* wurtzite ZnO with Sc replacing Zn at the 180° domain wall on (213̄0), IDB* model, kink interval 2½ cells, step mechanism: kink motion, charge: +1, wall area per defect: 89 Å²: r²SCAN+rVV10 shortest bond of Sc (at its best place at the wall) 1.97 Å, Bader charge of Sc (at its best place at the wall) 2.03 e, shortest bond of Sc (in its preferred domain) 1.98 Å, Bader charge of Sc (in its preferred domain) 2.02 e